DFT results

YScInN₃ in Imm2; PBE; theoretical Eg^dir 1.522 eV
10H-SiC in P3m1, +2% uniaxial strain along [0001]; HSE06@PBE; theoretical Eg^dir 4.149 eV [experiment: unstrained SiC (cubic, F-43m): smallest direct gap = 6.0 eV (300 K)]